Within r²SCAN, monoclinic Ba₃Ca (P2/m) is found to have a density of 3.18 g/cm³.

monoclinic Y₄AlSiO₈N (P2₁/c) was studied in r²SCAN, where its mean Bader charge (Y) equals 2.25 e, its mean Bader charge (Al) equals 2.54 e, its mean Bader charge (Si) equals 3.28 e, its mean Bader charge (O) equals -1.57 e and its mean Bader charge (N) equals -2.28 e.

Within r²SCAN, trigonal CaMgZnF₆ (P-31c) is found to have a mean Bader charge (Ca) of 1.71 e, a mean Bader charge (Mg) of 1.79 e, a mean Bader charge (Zn) of 1.51 e and a mean Bader charge (F) of -0.84 e.

Within r²SCAN, BaPd2Ga3 (Cmcm) is found to have a volume of 20.1 Å³/atom.

triclinic Fe₂RuIr₆ (P-1) was studied in r²SCAN, where its mean Bader charge (Fe) equals 0.76 e, its mean Bader charge (Ru) equals 0.23 e and its mean Bader charge (Ir) equals -0.29 e.

Within r2SCAN+rVV10 shifted to the HSE06 gap, chalcopyrite ZnGeSb₂ is found to have a computed onset above band gap of 0.12 eV, an onset of direct absorption at 10 per μm of 1.58 eV, a direct absorption at 589 nm of 48 per μm and an efficiency of an ideal solar cell 0.5 μm thick by direct absorption of 17.4 %.

orthorhombic Y₃Ga₄Al₄ (Immm) was studied in r²SCAN, where its electrons per atom (filled shells, Y 4d) equals 2.2, its band centre from the Fermi level (filled shells, Y 4d) equals -2.26 eV, its electrons per atom (filled shells, Ga 4s) equals 1.0, its band centre from the Fermi level (filled shells, Ga 4s) equals -7.18 eV, its electrons per atom (filled shells, Ga 4p) equals 2.4 and its band centre from the Fermi level (filled shells, Ga 4p) equals -3.18 eV.

tetragonal SrPt₂GaSi (P4/nmm) was studied in r²SCAN, where its width of hyperbolic range equals 0.00 eV and its mean interband ε2 from 800 to 2500 nm equals 40.

rhombohedral Ni₃RhO₆ (R-3) was studied in HSE06, where its computed band gap equals 0.00 eV.

Within r²SCAN, Rb2Ag(CO3)2 (C2/m) is found to have an electron effective mass of 0.59 m_e.

Within r²SCAN, Nb2V3Ge (R-3m) is found to have a mean Bader charge (Nb) of 0.46 e, a mean Bader charge (V) of 0.14 e and a mean Bader charge (Ge) of -1.32 e.

Ba2AgF6 (Cmce) was studied in r²SCAN, where its electron effective mass equals 5.70 m_e.